Simulation summary

1. HgCu2SiSe4 (No. 121), point defect Hg_i (q = 0), 32-atom cell: hybrid DFT (HSE06) calculated largest spacing between adjacent energy levels near the Fermi level 0.318 eV, calculated HOMO-LUMO gap 0.000 eV
2. AlGa6As7 (No. 5), point defect Al_Ga (q = 0) (site 2 of 3), 56-atom cell: hybrid DFT (HSE06) calculated largest spacing between adjacent energy levels near the Fermi level 1.617 eV, calculated HOMO-LUMO gap 1.617 eV